Formula	Symmetry	System	Functional	Result
HfSSe	P3m1	-1.5% uniaxial strain along [0001]	MACE-MPA-0+D3(BJ) (machine-learned potential)	energy relative to the unstrained cell 0.733 meV/atom; uniaxial stress, positive in tension -0.739 GPa
SnSiO4	C2	-1% uniaxial strain along [001]	GGA-PBE	energy relative to the unstrained cell 0.275 meV/atom; uniaxial stress, positive in tension -0.305 GPa
caesium silver bismuth chloride double perovskite	Fm-3m	ε_biax = -1.2% in the (111) plane	CHGNet 0.3.0 (machine-learned potential)	energy relative to the unstrained cell 0.459 meV/atom; mean in-plane stress, positive in tension -0.201 GPa
AlGaAsSb	R3m	uniaxial [0001] strain of +0.5%	GGA-PBEsol	energy relative to the unstrained cell 0.195 meV/atom; uniaxial stress, positive in tension 0.549 GPa
ordered WSe0.5Te1.5	-	two-dimensional (2D) nanosheet, uniaxially strained in-plane by +3%, normal to a shortest lattice vector, remaining dimensions unchanged	GGA-PBE	energy relative to the unstrained cell 8.471 meV/atom; uniaxial stress, positive in tension 2.594 N/m
Pb2SnSi3Ge6	P31m	biaxially strained by -2.4% in the (0001) plane, cell otherwise fixed	PET-OMat-S (machine-learned potential)	energy relative to the unstrained cell 11.50 meV/atom; mean in-plane stress, positive in tension -3.015 GPa
PbSiGe2	Pmm2	+4.5% uniaxial strain along [100], other dimensions held	PET-OMAD-S (machine-learned potential)	energy relative to the unstrained cell 14.03 meV/atom; uniaxial stress, positive in tension 3.760 GPa
Ca2RuO4 (dicalcium ruthenate)	Cmce	ε_biax = +1% in the (001) plane	PET-OMat-S (machine-learned potential)	energy relative to the unstrained cell 1.494 meV/atom; mean in-plane stress, positive in tension 1.882 GPa
C14 Al2Hf	-	ε_biax = +1% in the (0001) plane	GGA-PBEsol	energy relative to the unstrained cell 2.810 meV/atom; mean in-plane stress, positive in tension 2.721 GPa
SnLi2N2	P-3m1	applied [0001]–[1-100] shear of +3.38%	GGA-PBEsol	energy relative to the unstrained cell 3.256 meV/atom; shear stress 3.072 GPa
Sc2O3 (scandium sesquioxide)	R-3c	-3% strain along the [1-100] axis, no transverse cell relaxation	PET-OMat-S (machine-learned potential)	energy relative to the unstrained cell 10.48 meV/atom; uniaxial stress, positive in tension -9.554 GPa
TiGeO4	Cmmm	ε_biax = +1% in the (100) plane	PET-MAD-S 1.6 (machine-learned potential)	energy relative to the unstrained cell 3.436 meV/atom; mean in-plane stress, positive in tension 5.532 GPa
VScPSb	P6_3mc	applied [0001]–[11-20] shear of +2.25%	GGA-PBE	energy relative to the unstrained cell 2.752 meV/atom; shear stress 2.090 GPa
Hf2SnSiO8	Cmm2	+0.75% biaxial strain in the (010) plane	MACE-MPA-0 (machine-learned potential)	energy relative to the unstrained cell 1.939 meV/atom; mean in-plane stress, positive in tension 3.621 GPa
Li2TiF6 (lithium hexafluorotitanate)	P4_2/mnm	uniaxial [100] strain of -0.5%	SevenNet-l3i5 (machine-learned potential)	energy relative to the unstrained cell 0.052 meV/atom; uniaxial stress, positive in tension -0.296 GPa
Cu2ZnSnS4 (copper zinc tin sulphide)	I-4	ε_biax = +1.6% in the (001) plane	GGA-PBEsol	energy relative to the unstrained cell 2.432 meV/atom; mean in-plane stress, positive in tension 1.308 GPa